Calculated properties

clean (100) surface of TiN, bis(tert-butylimido)bis(dimethylamido)molybdenum adsorbed on a full inhibitor layer of ethanol (bound by EtOH → C2H5O* + ½ H2; 6.7 per nm²), 1.78 nm² supercell by optB88-vdW//r²SCAN+rVV10 (remark: not checked against measurements) => adsorption energy for molecular (undissociated) adsorption, negative if favourable -0.87 eV
non-crystalline In–Ga–Zn oxide with [In]:[Ga]:[Zn] = 2:1:3, O atom (bonded to 1 In, 1 Ga and 1 Zn; 3.20 Å from the defect) at interstitial H (charge +1; as a hydroxyl; nearest metals Zn at 2.3 Å, Zn at 2.4 Å, Ga at 2.5 Å, In at 2.9 Å and In at 2.9 Å) by HSE06 on r²SCAN geometries (remark: such values missed their lab check; a learned potential made the glass) => C_Q(¹⁷O) 5.91 MHz
reaction AlH(EtCp)* → AlH* + (EtCp)* on Al-terminated RuAl(100) by harmonic transition-state theory on optB88-vdW//rev-vdW-DF2 (remark: the same calculation in rev-vdW-DF2 missed its lab check on barriers; DFT didn't follow the whole path) => log10(k_1/s⁻¹), forward step, T = 200 °C 8.6, log10(k_1/s⁻¹), forward step, T = 300 °C 9.3, log10(k_1/s⁻¹), forward step, T = 400 °C 9.8, log10 k_b (s⁻¹ per site, unit coverages) at 300 °C 7.8
reaction MoF5* + BH2* → MoF4* + BH2F* on Mo(110) precovered with 23.2 B per nm², surface cell area 1.12 nm² by optB88-vdW//rev-vdW-DF2 (remark: the same calculation in rev-vdW-DF2 missed its lab check on clean surfaces' barriers; a ligand has nearly left the adsorbed molecule; an adsorbed state may be short-lived; the barrier may be too low, as DFT didn't follow the whole path; only an estimate, as no saddle converged; further bonds break past the saddle) => activation barrier from reactants adsorbed at infinite separation 0.78 eV
TiBr4 adsorbed on Al-terminated Al3Ti(110) by optB88-vdW//rev-vdW-DF2 (remark: the same calculation in rev-vdW-DF2 missed its lab check; the program warned about an electronic state) => chemisorption or physisorption energy (negative if bound) -2.31 eV, energy of formation from Ti(s), HBr(g) and H2(g) -7.47 eV
amorphous indium zinc oxide with an atomic In:Zn ratio of 1:3, O atom (bonded to 2 In and 2 Zn; 3.39 Å from the defect) at an O vacancy holding two H (charge +2; as one H on metal and a hydroxyl; the missing O was bonded to 1 In and 3 Zn; nearest metals Zn at 1.9 Å, Zn at 1.9 Å, In at 2.4 Å, Zn at 2.5 Å and Zn at 3.0 Å) by HSE06 on r²SCAN geometries (remark: such values missed their lab check; a learned potential made the glass; the sign means little, as η is near 1) => C_Q(¹⁷O) 2.14 MHz
amorphous HfO2 with 6.7 OH/nm², reaction O-[C3H9Si]* + HfCl4 → O-HfCl3* + [C3H9Si]Cl at a full inhibitor layer of (dimethylamino)trimethylsilane (bound by SiMe3(NMe2) + H* → SiC3H9* + C2H7N; 2.5 per nm²), 1.19 nm² supercell by r²SCAN+rVV10 (remark: one patch of a glass that a learned potential made) => Bader net atomic charge of the reacting O at the saddle point -1.34 e, Bader net atomic charge of the reacting Si at the saddle point 2.83 e, Bader net atomic charge of the reacting Hf at the saddle point 2.58 e, Bader net atomic charge of the reacting Cl at the saddle point -0.69 e
paired Si_Hf and V_O at the 180° DW on (010) in o-Hf0.5Zr0.5O2 (Pca2_1), wall migration path with O inside its original cation tetrahedron, cation layers stacked alternately along c, same tetragonal pattern and aligned polar layers across the wall, defect (q = 0) on nonpolar parent sites (0, 0, 0) and (0.25, -0.25, 0.25), O site of coordination number 3, one defect for every 53 Å² of wall by r²SCAN on r²SCAN+rVV10 geometries (remark: not checked against measurements; the defect partly reverses its neighbours; the wall slides freely from some places; only estimated from the clean wall's barrier) => ΔE_barrier for the DW to pass the defect, overall, easier direction 1.174 eV, overall migration barrier of the domain wall past the defect in the harder direction 1.294 eV
reaction PhEt* → cyclo[C(CHCH3)CHCHCHCHCH]* + H* on Ru(10-11), PhEt: ethylbenzene by non-spin-polarized r²SCAN+rVV10//rev-vdW-DF2 in VASP (remark: the same calculation in rev-vdW-DF2 missed its lab check; these minima needn't be the lowest) => ΔE‡_fwd relative to the local minimum adjoining the TS on the reactant side 0.048 eV, reverse barrier from the local minimum just after the transition state 0.646 eV
gas-phase dissociative electron attachment e⁻ + CH2=CMeCOOMe → CH3OC(O)CCH2⁻ + CH3, parent molecule: methyl methacrylate by PBE0-D3(BJ)//ωB97X-D3(BJ) (remark: not checked against measurements) => thermodynamic threshold (T = 0 K) 2.63 eV
TaN in P-6m2, C_i defect, another low site, C takes a site of N and pushes that atom out, C next to 1 N, host N displaced off the lattice sites, 0.61 Å from the nearest ideal N site by r2SCAN => minimum C-N distance 1.30 Å
a-Si3N4, reaction Si-N + HF → Si-F + H-N of one molecule with one Si-N bond, single 1.78 Å bond picked for low TS energy, attacked Si 4-fold coordinated by N, leaving N 3-fold coordinated by Si with its other bonds at 116° and 125° to this one by r²SCAN+rVV10 (remark: a learned potential made the glass; the attacked bond doesn't fully break) => zero-point energy (ZPE) contribution to the transition state energy, referenced to the isolated molecule and the empty glass -0.02 eV, zero-point contribution to the energy of reaction (referenced to the isolated molecule and pristine glass) 0.15 eV
amorphous InGaZnO4 with 6.9 OH groups/nm², surface Ga atom (bonded to 4 O, and to N of the adsorbate; 1.1 Å below the adsorbate-free surface's top heavy atom) beside the adsorbed product of the step O-In(NMe2)2* + H2O → O-In(NMe2)(OH)* + HNMe2 (earlier: In(NMe2)3 monomer binds at O-H and loses NMe2 as HNMe2), 0.86 nm⁻² coverage by HSE06 ΔSCF on r²SCAN+rVV10 geometries (remark: its lab check passed, but had no case like this; one small patch, and a learned potential made the glass; the surface is metastable, as it has a lower form; its calibration, in a metal, may not carry over; the product may have lower forms) => Ga 2p3/2 XPS peak position on a binding-energy scale zeroed at the adsorbate-free surface's vacuum level and calibrated with one measured line 1122.00 eV
a-SiO2, reaction Si-O + HBr → Si-Br + H-O of one molecule with one Si-O bond, at one 1.62 Å bond picked for a low product, with the attacked Si bonded to 4 O, and the leaving O to 2 Si at an angle of 143° to the bond, with the molecule beside it, before it reacts by r²SCAN+rVV10 (remark: a learned potential made the glass) => Si–O distance (attacked atom to leaving atom) 1.63 Å, distance between the attacked Si and the Br of the molecule 3.68 Å, distance between the attacking molecule's bromine and the transferring hydrogen 1.43 Å, distance between the leaving-group oxygen and the transferring hydrogen 2.85 Å
Si(100)-p(2×2) + 6.8 Br/nm², adsorbed on the bare buckled-dimer surface, removal of one surface atom as SiBr2(g), 1.18 nm² surface cell by rev-vdW-DF2//r²SCAN+rVV10 (remark: not checked against measurements; an upper bound) => ΔE_removal at the most favorable site found, with any ligands drawn from the surface 4.81 eV
amorphous In-Ga oxide (In:Ga = 1:5), Ga atom (neighbours O at 1.81, 1.85, 1.90 and 2.00 Å; nearest metal Ga at 2.98 Å; 2.03 Å from the defect) at an O vacancy (charge +1; the missing O was bonded to 1 In and 2 Ga; nearest metals Ga at 1.8 Å, Ga at 2.0 Å, In at 2.1 Å, Ga at 3.6 Å and Ga at 3.6 Å) by LAK on r²SCAN geometries (remark: a learned potential made the glass; this form is never the stable one in HSE06) => s-projected atomic spin population (PAW sphere) 0.002 electrons, spin-up minus spin-down p occupancy of the atom's PAW sphere 0.005 electrons, d contribution to the atomic spin moment inside the PAW sphere 0.005 electrons
hydroxylated anatase TiO2(001) surface (4.7 terminal OH/nm²), C atom (bonded to 3 H and C; 2.2 Å above the adsorbate-free surface's top heavy atom) of intact adsorbed iPrOH, 0.78 nm⁻² coverage by HSE06 ΔSCF on r²SCAN+rVV10 geometries (remark: not checked against measurements; the real surface's full reconstruction is left out) => core-level C 1s binding-energy shift (relative to C bonded to 3 H and C in gaseous iPrOH) -0.23 eV
Rh(CH2CHCH)(CO)2 adsorbed on the Rh(111) surface by RPBE//rev-vdW-DF2 (remark: the same calculation in rev-vdW-DF2 missed its lab check) => formation energy relative to Rh(s), CH4(g), H2O(g) and H2(g) 6.73 eV
non-crystalline In–Ga–Zn oxide with [In]:[Ga]:[Zn] = 2:1:2, In atom (bonded to 5 O at 2.03 to 2.25 Å), sample 1, generated by quenching, no defect introduced by r²SCAN with semicore states (remark: such values missed their lab check, which had only other elements; a learned potential made the glass) => nuclear quadrupole interaction constant C_Q(¹¹⁵In) -254 MHz
K atom inserted into amorphous WO3, in charge state +1, mean value across supercells by r2SCAN (remark: a learned potential made the glass) => q_Bader(K) at the starting point of migration 0.94 e, total magnetisation at the starting point of the migration path 0 Bohr magnetons, NN distance of K (initial state, IS, of the migration path) 2.63 Å, strain energy of the amorphous host at the initial state of the hop 0.15 eV
gas-phase reaction MnCp(CO)2(PF3) → MnCp(CO)(PF3) + CO by a collision-limit estimate on ωB97M-V//PBE0-D3(BJ) (remark: not checked against measurements; unsure, as CCSD(T) disagrees; a ground state's spin is unsure) => log₁₀ of the upper-bound high-pressure-limit rate coefficient in s⁻¹ at 200 °C -1.4, log₁₀ of the upper-bound high-pressure-limit rate coefficient in s⁻¹ at 300 °C 2.2, log₁₀ of the upper-bound high-pressure-limit rate coefficient in s⁻¹ at 400 °C 4.7
HF adsorbed on AlN(10-10) whose surface Al and N atoms each bind a single F and a single H, respectively, associative (non-dissociative) adsorption at 1.08 nm⁻² by RPBE-D3//r²SCAN+rVV10 (remark: not checked against measurements) => E_slab+ads − E_slab − E_ads,free -0.42 eV
non-crystalline In–Ga–Zn oxide with [In]:[Ga]:[Zn] = 1:3:6, O atom (bonded to 1 In and 2 Ga; 3.95 Å from the defect) at interstitial H (charge +1; as a hydroxyl; nearest metals Ga at 2.4 Å, Zn at 2.4 Å, Ga at 2.6 Å, In at 2.9 Å and Ga at 3.1 Å) by r2SCAN (remark: such values missed their lab check; a learned potential made the glass) => C_Q(¹⁷O) 4.64 MHz, EFG tensor asymmetry 0.79
aqueous cleavage of the Si-Si bond of SiH3-SiH3 (a cluster model of silicon) by HF2⁻ with NH4⁺, 3 additional explicit water molecules, 1 M preassociated etchant, associative pathway by r²SCAN-D4/SMD//B3LYP-D4 (remark: this method missed its lab check; the change with temperature is unreliable) => log10 of the Eyring rate constant per bond (s⁻¹) at 80 °C and 1 M preassociated etchant -3.7
Bi_Cl point defect in suspended monolayer BiOCl by HSE06 (remark: such values missed their lab check) => double donor level (+1/+2) above E_v 2.20 eV, double donor level (+1/+2) below E_c 1.57 eV, ε(+2/+1) vs. vacuum -5.98 eV, donor level (0/+1) above E_v 2.32 eV, donor level (0/+1) below E_c 1.45 eV, ε(+1/0) vs. vacuum -5.86 eV
ZrO2 (polar orthorhombic, No. 29) doped with In and Ta on 12.5% and 12.5% of the cation sites respectively, unstressed, one Zr24In4Ta4O64 special quasi-random structure, single-domain, long axis labelled 1, positive 3 along the polarization relative to the fluorite parent phase by HSE06 (remark: not checked against measurements) => elastic stiffness coefficient c44 (Voigt notation) 84 GPa, elastic stiffness coefficient c55 (Voigt notation) 68 GPa, elastic stiffness coefficient c66 (Voigt notation) 110 GPa
intermediate of the gas-phase ligand exchange Cu(Me-amd) + AlH3 → CuH + AlH2(Me-amd), singlet, with both the old and the new bonds; Me-amd: N,N'-dimethylacetamidinate by PBE0-D3(BJ)//ωB97X-D3(BJ) (remark: not checked against measurements) => relative enthalpy at 298 K (vs. separated reactants) -293.0 kJ mol⁻¹
product complex of the gas-phase ligand exchange Nb(N(CH3)2)5 + AlH3 → NbH(N(CH3)2)4 + AlH2(N(CH3)2), multiplicity: singlet by r²SCAN-D4//ωB97X-D3(BJ) (remark: not checked against measurements) => relative enthalpy at 298 K (vs. separated reactants) -158.5 kJ mol⁻¹
*Al(CH3CH(CH2)CH3)3Cl → *Al(CH3CH(CH2)CH3)2Cl + *CH3CH(CH2)CH3 on NiAl(110) (Al/Ni termination) by optB88-vdW//rev-vdW-DF2 (remark: this method puts whole depositions too far uphill) => ΔE_r (each adsorbed species calculated separately) -0.40 eV
amorphous In-Ga oxide (In:Ga = 1:1), O atom (bonded to 4 In; 2.96 Å from the defect) at interstitial H (charge -1; as H on metal; nearest metals In at 1.8 Å, Ga at 2.3 Å, Ga at 2.9 Å, In at 3.0 Å and Ga at 3.2 Å) by r2SCAN (remark: such values missed their lab check; a learned potential made the glass; usually not the lowest form at this charge) => C_Q(¹⁷O) -3.58 MHz, EFG tensor asymmetry 0.53
non-crystalline In–Ga–Zn oxide with [In]:[Ga]:[Zn] = 4:2:3, O atom (neighbours Ga at 1.84 Å (which has 4 O), Zn at 1.91 Å (4 O), In at 2.16 Å (5 O); 3.35 Å from the defect) at interstitial H (charge -1; as H on metal; nearest metals In at 1.8 Å, Zn at 2.3 Å, In at 2.8 Å, Zn at 3.0 Å and Zn at 3.1 Å) by HSE06 on r²SCAN geometries (remark: such values missed their lab check; a learned potential made the glass; usually not the lowest form at this charge) => C_Q(¹⁷O) -3.40 MHz, EFG tensor asymmetry 0.55
gas-phase reaction Si(nPr)Cl3 + NH3 → SiCl3(NH2) + C3H8 by transition-state theory on ωB97M-V//PBE0-D3(BJ) (remark: not checked against measurements; the barrier from the reactants' complex may be much higher) => log10 of the pseudo-first-order rate constant in s⁻¹ at 100 Pa of co-reactant and 200 °C -21.0, log10 of the pseudo-first-order rate constant in s⁻¹ at 100 Pa of co-reactant and 300 °C -16.9, log10 of the pseudo-first-order rate constant in s⁻¹ at 100 Pa of co-reactant and 400 °C -14.0